DFT results

We ran r2SCAN+rVV10 on a-Sb₂₃Se₇₇ (remark: a learned potential made the glass) and found that its static dielectric constant (electronic + ionic) is 22.5.
When a-Ta₀.₆₇Zn₀.₃₃O₂.₀₀₅ is calculated with r2SCAN (remark: a learned potential made the glass), the total dielectric constant (electronic + ionic) is 17.528.